With DFT-r2SCAN, we obtain for rhombohedral In4GaN5 (R-3m) a density of 8.313 g/cm3, a mean NN distance of 2.274 Å, a unit cell dimension a of 3.232 Å, a cell parameter along the c axis of 39.67 Å and an average distance from the In site to its 6 nearest neighbors of 2.311 Å.
With DFT-r2SCAN, we obtain for tetragonal Sc3RuLiAg (I4/mmm) a density of 5.161 g/cm3, a mean NN distance of 2.846 Å, a unit cell dimension a of 4.630 Å, a cell parameter along the c axis of 21.06 Å, a mean separation ⟨d⟩ between silver and its 14 closest neighbors of 3.151 Å and a mean separation ⟨d⟩ between lithium and its 14 closest neighbors of 3.141 Å.